{"compound": "intermetallic PtCu2(10-10)", "space_group": "No. 164", "system": "4.6 Å film", "method": "HSE06", "remark": "doubtful", "work function [eV]": 5.04}
{"compound": "InSb3S2Te4", "space_group": "No. 1", "system": "2D slab, 2 layers", "method": "r²SCAN+D3(BJ)", "remark": "doubtful", "ionization potential [eV]": 5.44}
{"compound": "intermetallic Ir3PtGa4(110)", "space_group": "No. 123", "system": "4.1 Å film", "method": "HISS", "calculated band gap [eV]": 0.00}
{"compound": "intermetallic V2CoGa", "space_group": "No. 123", "system": "Co_Ga^{0} defect, 32-atom cell", "method": "r²SCAN", "mean outward shift of the defect site's first shell of neighbours [Å]": -0.049, "largest shift of a host atom [Å]": 0.087}
{"compound": "B20 RuSi", "system": "Nb_Ru defect, 1 in 16", "method": "r²SCAN+rVV10", "substitution energy [eV]": 1.05}
{"compound": "intermetallic Ti3WRu4", "space_group": "No. 166", "system": "V_Ru^{0} defect (next to 7 Ti and 1 W), 32-atom cell", "method": "r²SCAN", "density of states within about 0.4 eV of the Fermi level [states/eV per atom]": 0.764}
{"compound": "intermetallic BaIr2Sn2", "space_group": "No. 67", "system": "Ga_Sn defect (4-fold site), 1 in 12", "method": "GGA-PBEsol", "density of states within about 0.4 eV of the Fermi level [states/eV per atom]": 0.566}
{"compound": "cesium sodium cadmium antimonide (CsNaCd2Sb2)", "space_group": "No. 164", "method": "MACE-MPA-0 (machine-learned potential)", "lowest optical phonon at the zone centre (negative if imaginary) [cm⁻¹]": 39.30}
{"compound": "chalcopyrite AgInS2", "system": "As_Ag defect, 1 in 8", "method": "r²SCAN", "remark": "doubtful: a label or description may not fit the structure that was computed", "mean distance from the doped site to its 4 nearest neighbours [Å]": 2.613}
{"compound": "cinnabar-type HgO", "method": "optPBE-vdW", "formation energy [eV per atom]": -0.38, "expt.": "formation enthalpy -89.54 kJ/mol (red hexagonal)"}
{"compound": "intermetallic Pd8InGa2", "space_group": "No. 71", "system": "Zn_Pd defect (next to 2 Ga, 2 In and 7 Pd), 1 in 24", "method": "r²SCAN+rVV10", "remark": "doubtful: it includes the strain energy of another functional's geometry", "substitution energy [eV]": -0.37}
{"compound": "LaCuO3", "space_group": "R-3c", "method": "LDA", "density of states within about 0.4 eV of the Fermi level [states/eV per atom]": 0.263}
{"compound": "Ag5Sn2", "space_group": "P-1", "system": "Zn substituting for Ag (next to 8 Ag and 4 Sn), 1 in 20", "method": "HSE06", "density of states within about 0.4 eV of the Fermi level [states/eV per atom]": 0.260}
{"compound": "Nb2CSb(11-20)", "space_group": "No. 166", "system": "11.4 Å film", "method": "HSE06", "remark": "doubtful: it includes the strain energy of another functional's geometry", "surface energy [J/m²]": 2.04}
{"compound": "manganese ruthenium cobalt silicide (MnRuCoSi)", "space_group": "No. 216", "system": "(110) facet, 6.1 Å film", "method": "GGA-PBEsol", "density of states within about 0.2 eV of the Fermi level [states/eV per atom]": 0.901, "spin polarisation near the Fermi level [%]": 17.29, "largest spin moment on one atom [μB]": 3.236}
{"compound": "Au7GaSn2Sb2", "space_group": "I4/mmm", "system": "neutral Sn-on-Au antisite (6-fold site), 24-atom cell, from the pure elements", "method": "SOGGA", "remark": "doubtful: it includes the strain energy of another functional's geometry", "formation energy [eV]": 0.16}